At the r²SCAN+rVV10 level, TaN (10-10) [P-6m2] on monoclinic Ga2O3 (100) shows a smallest cross-interface atomic separation of 1.95 Å and an interface dipole Δ of 0.68 eV.